According to PBE, the (11-20) surface of wurtzite AlN [P63mc] (6.3 Å film) has a mean NN distance of 1.835 angstrom, a z_max − z_min of the slab's atomic positions of 4.695 angstrom and a shortest interatomic distance d_min of 1.802 angstrom. According to PBE+D3(BJ), a two-dimensional (2D) nanosheet of monoclinic ReMo2S5Se [Cm] (layer count 2) has a mean NN distance of 2.396 angstrom, a thickness between the outermost atoms of 9.326 angstrom and a mean interlayer distance of 6.058 angstrom. At the PBEsol level, a (100)-oriented orthorhombic HfGeO4 surface [Cmmm] (film 9.7 angstroms in thickness) shows a mean NN distance of 1.911 angstrom, a z_max − z_min of the slab's atomic positions of 9.173 angstrom and a shortest interatomic distance d_min of 1.811 angstrom. According to PBEsol, a (100)-oriented orthorhombic ordered Ta0.5Nb0.5N surface [Imm2] (film 7.2 angstroms in thickness) has a mean NN distance of 2.095 angstrom, a z_max − z_min of the slab's atomic positions of 5.748 angstrom and a shortest interatomic distance d_min of 1.975 angstrom.